{"formula": "(221) twin interface in monoclinic HfO₂", "xc": "DFT-PBEsol", "remark": "not checked against measurements", "ideal work of separation [J/m²]": 1.66}
{"formula": "Σ67 (972) symmetric tilt grain boundary with a [1̄11] tilt axis in fcc aluminum", "xc": "DFT-r2SCAN", "remark": "not checked against measurements", "ideal work of separation [J/m²]": 1.61}
{"formula": "Σ65 (810)[001] symmetric tilt grain boundary in diamond-cubic Si", "xc": "DFT-PBEsol", "remark": "not checked against measurements", "ideal work of separation [J/m²]": 2.47}
{"formula": "12.7 C atoms/nm² at the interface between CsCl-type RuAl(110) and CsCl-type RuAl(110)", "case": "written bottom/top, parallel close-packed rows", "xc": "DFT-PBEsol", "remark": "the same calculation in r2SCAN missed its lab check; an idealized interface; the parted faces rebuild; a lower structure may exist", "work of separation W_sep at the weakest plane [J/m²]": 3.71}
{"formula": "N at 3.5 atoms per nm² sandwiched between hcp Ru(0001) leads", "case": "written bottom/top, parallel close-packed rows", "xc": "DFT-PBEsol", "remark": "the same calculation in r2SCAN missed its lab check; an idealized interface", "work of separation W_sep at the weakest plane [J/m²]": 4.65}
{"formula": "Σ3 (110) twist grain boundary in bcc Mo", "xc": "DFT-PBEsol", "remark": "not checked against measurements", "ideal work of separation [J/m²]": 5.64}
{"formula": "Σ57 (445)[1-10] symmetric tilt grain boundary in CsCl-type RhAl", "xc": "DFT-PBEsol", "remark": "not checked against measurements; a lower structure may exist", "ideal work of separation [J/m²]": 3.32}
{"formula": "12.1 F atoms/nm² at the interface between CsCl-type NiAl(110) and CsCl-type NiAl(110)", "case": "written bottom/top, parallel close-packed rows", "xc": "DFT-PBEsol", "remark": "the same calculation in r2SCAN missed its lab check; an idealized interface; the parted faces rebuild; a lower structure may exist", "work of separation W_sep at the weakest plane [J/m²]": 1.16}
{"formula": "the Σ41 (910)[001] symmetric tilt grain boundary in fcc Cu", "xc": "RPBE", "remark": "not checked against measurements; may depend on the cell's size", "ideal work of separation [J/m²]": 2.03}
{"formula": "fcc Ir(111)/Ir(111) interface with 6.9 × 10¹⁴ N atoms/cm² between the two sides", "case": "stacking from bottom to top, close-packed rows parallel, leads aligned", "xc": "DFT-PBEsol", "remark": "the same calculation in r2SCAN missed its lab check; an idealized interface", "work of separation W_sep at the weakest plane [J/m²]": 2.89}
{"formula": "Σ43 (335)[1-10] symmetric tilt grain boundary in bcc W", "xc": "DFT-r2SCAN", "remark": "not checked against measurements", "ideal work of separation [J/m²]": 5.56}
{"formula": "the Σ3 (110) twist grain boundary in diamond-cubic C", "xc": "DFT-PBEsol", "remark": "not checked against measurements", "ideal work of separation [J/m²]": 7.17}
{"formula": "Σ25 (430)[001] symmetric tilt grain boundary in diamond-cubic Ge", "xc": "DFT-HSE06", "remark": "not checked against measurements; may depend on the cell's size", "ideal work of separation [J/m²]": 1.76}
{"formula": "junction of one Al-terminated and one Al₂-terminated θ-CuAl₂(110) electrode separated by a layer of N with an areal density of 3.3 atoms nm⁻²", "case": "written bottom/top, parallel close-packed rows", "xc": "DFT-r2SCAN", "remark": "this method missed its lab check; an idealized interface", "work of separation W_sep at the weakest plane [J/m²]": 2.39}
{"formula": "7.9 F atoms/nm² at the interface between CsCl-type IrAl(110) and CsCl-type IrAl(110)", "case": "written bottom/top, parallel close-packed rows", "xc": "DFT-PBEsol", "remark": "the same calculation in r2SCAN missed its lab check; an idealized interface; the parted faces rebuild; a lower structure may exist", "work of separation W_sep at the weakest plane [J/m²]": 2.62}
{"formula": "the Σ9 (114)[1-10] symmetric tilt grain boundary in bcc Fe", "xc": "DFT-PBEsol", "remark": "not checked against measurements", "ideal work of separation [J/m²]": 4.69}
{"formula": "Σ7 (321)[-111] symmetric tilt grain boundary in fcc Au", "xc": "DFT-PBEsol", "remark": "not checked against measurements", "ideal work of separation [J/m²]": 1.93}
{"formula": "(213̄3) twin boundary in hcp Hf", "xc": "DFT-r2SCAN", "remark": "not checked against measurements; may depend on the cell's size", "ideal work of separation [J/m²]": 3.32}
{"formula": "Σ33(118)[11̄0] symmetric tilt GB in bcc Ta", "xc": "DFT-r2SCAN", "remark": "not checked against measurements", "ideal work of separation [J/m²]": 4.47}
{"formula": "fcc Rh(111)/Rh(111) interface with 3.6 × 10¹⁴ S atoms/cm² between the two sides", "case": "stacking from bottom to top, close-packed rows parallel, leads aligned", "xc": "DFT-PBEsol", "remark": "the same calculation in r2SCAN missed its lab check; an idealized interface; the parted faces rebuild", "work of separation W_sep at the weakest plane [J/m²]": 3.72}
{"formula": "the Σ9 (771)/(-5-57)[1-10] asymmetric tilt grain boundary in rock-salt TiN", "xc": "DFT-PBEsol", "remark": "not checked against measurements; a lower structure may exist", "ideal work of separation [J/m²]": 3.64}
{"formula": "fluorite-type CoSi₂(111)/C (8.2 nm⁻²)/CoSi₂(111) junction with both leads Si-terminated", "case": "stacking from bottom to top, close-packed rows parallel, leads aligned", "xc": "DFT-r2SCAN", "remark": "this method missed its lab check; an idealized interface", "work of separation W_sep at the weakest plane [J/m²]": 2.79}
{"formula": "the C54 TiSi2(001) / 6.8 S atoms per nm² / C54 TiSi2(001) junction", "case": "listed from the bottom up, close-packed rows parallel, with a the shortest axis and c the longest", "xc": "RPBE", "remark": "the same calculation in r2SCAN missed its lab check; an idealized interface; the parted faces rebuild; a lower structure may exist", "work of separation W_sep at the weakest plane [J/m²]": 0.65}
{"formula": "(415̄3) boundary between twin-related grains of WC in the WC crystal structure", "xc": "RPBE", "remark": "not checked against measurements", "ideal work of separation [J/m²]": 3.71}
{"formula": "the (301) twin boundary in MnP-type NiSi", "xc": "DFT-PBEsol", "remark": "not checked against measurements", "ideal work of separation [J/m²]": 4.27}
{"formula": "Σ13 (510)[001] symmetric tilt grain boundary in rock-salt MgO", "xc": "DFT-r2SCAN", "remark": "not checked against measurements", "ideal work of separation [J/m²]": 1.10}
{"formula": "asymmetric Σ3 (221̄)/(001) tilt boundary about [11̄0] in rock-salt-structured HfN", "xc": "DFT-PBEsol", "remark": "not checked against measurements; a lower structure may exist; the cut leaves faces that lie above the crystal's plain ones", "ideal work of separation [J/m²]": 3.33}